Computed values

Within B2GP-PLYP-D3(BJ)//ωB97X-D3(BJ), gaseous AlBr3(NCMe) (name: (acetonitrile)tribromoaluminium) (remark: not checked against measurements) is found to have an IP_vert of 9.56 eV, an adiabatic ionization energy of 9.10 eV, a vertical electron affinity of 0.14 eV, an EA_adiab of 1.27 eV and an anion VDE of 2.87 eV.

Within r2SCAN-D4//ωB97X-D3(BJ), gaseous RhH(PF3)4 (name: hydridotetrakis(trifluorophosphine)rhodium) (remark: not checked against measurements) is found to have an IP_vert of 9.22 eV, an adiabatic ionization energy of 8.15 eV, an EA_adiab of 1.20 eV and an anion VDE of 2.59 eV.

gaseous GaO2 (name: gallium dioxide) was studied in CCSD(T)//ωB97X-D3(BJ) (remark: not checked against measurements), where its IP_vert equals 10.78 eV, its vertical electron affinity equals 3.96 eV and its anion VDE equals 4.08 eV.

Within ωB97M-V//ωB97X-D3(BJ), gaseous BMe2(NEtMe) (name: (ethylmethylamino)dimethylborane) is found to have an IP_vert of 8.83 eV.

Within PBE0-D3(BJ)//ωB97X-D3(BJ), gaseous MoMe(CO)3 (name: tricarbonyl(methyl)molybdenum) (remark: not checked against measurements) is found to have an IP_vert of 7.93 eV, an adiabatic ionization energy of 7.36 eV, a vertical electron affinity of 2.41 eV, an EA_adiab of 2.78 eV and an anion VDE of 3.09 eV.

Within CCSD(T)//ωB97X-D3(BJ), gaseous SH(NEt2) (name: (diethylamido)hydridosulfur) (remark: not checked against measurements) is found to have an IP_vert of 8.97 eV, an adiabatic ionization energy of 7.62 eV, an adiabatic electron affinity (anion is a weakly bound complex of fragments) of 0.18 eV and a VDE (anion optimizes to a loose complex of fragments) of 2.65 eV.

gaseous HfCl2(OEt) (name: dichloro(ethoxo)hafnium) was studied in PBE0-D3(BJ)//ωB97X-D3(BJ) (remark: not checked against measurements), where its IP_vert equals 7.34 eV, its adiabatic ionization energy equals 7.02 eV, its vertical electron affinity equals 0.80 eV, its EA_adiab equals 0.83 eV and its anion VDE equals 0.93 eV.

Within B2GP-PLYP-D3(BJ)//ωB97X-D3(BJ), gaseous V(OH) (name: hydroxovanadium) (remark: not checked against measurements) is found to have an IP_vert of 6.85 eV, an adiabatic ionization energy of 6.73 eV, a vertical electron affinity of 0.67 eV, an EA_adiab of 0.71 eV and an anion VDE of 0.74 eV.

gaseous Al(OEt)3 (name: triethoxoaluminium) was studied in ωB97M-V//ωB97X-D3(BJ) (remark: not checked against measurements), where its IP_vert equals 10.11 eV, its adiabatic ionization energy equals 9.31 eV, its EA_adiab equals 0.02 eV and its anion VDE equals 1.16 eV.

Within CCSD(T)//ωB97X-D3(BJ), gaseous SbH2(NHMe) (name: dihydrido(methylamido)antimony) (remark: not checked against measurements) is found to have an IP_vert of 8.97 eV and an adiabatic ionization energy of 8.14 eV.

Within ωB97M-V//ωB97X-D3(BJ), gaseous IO (name: iodine monoxide) (remark: not checked against measurements) is found to have an IP_vert of 9.87 eV, a vertical electron affinity of 2.27 eV, an EA_adiab of 2.32 eV and an anion VDE of 2.36 eV.

Within ωB97M-V//ωB97X-D3(BJ), gaseous CuH(dmap) (name: (1-dimethylamino-2-propoxo)hydridocopper) (remark: not checked against measurements) is found to have an IP_vert of 8.41 eV, an adiabatic ionisation energy to the rearranged cation of 5.18 eV and an EA_adiab of 1.74 eV.

gaseous Ru(iPrCp)2 (name: bis(isopropylcyclopentadienyl)ruthenium) was studied in B2GP-PLYP-D3(BJ)//ωB97X-D3(BJ), where its IP_vert equals 7.20 eV.

Within PBE0-D3(BJ)//ωB97X-D3(BJ), gaseous SnF2Cl2 (name: dichlorodifluorotin) (remark: not checked against measurements) is found to have an IP_vert of 12.35 eV, an adiabatic ionization energy of 11.76 eV, a vertical electron affinity of 1.39 eV, an EA_adiab of 2.59 eV and an anion VDE of 3.86 eV.

Within r2SCAN-D4//ωB97X-D3(BJ), gaseous Al(SiH3) (name: (silyl)aluminium) (remark: not checked against measurements) is found to have an IP_vert of 7.43 eV, an adiabatic ionization energy of 7.23 eV, a vertical electron affinity of 0.84 eV, an EA_adiab of 0.94 eV and an anion VDE of 0.96 eV.

Within CCSD(T)//ωB97X-D3(BJ), gaseous SeHI (name: hydridoiodoselenium) (remark: not checked against measurements) is found to have an IP_vert of 8.91 eV, an adiabatic ionization energy of 8.93 eV and an EA_adiab of 1.86 eV.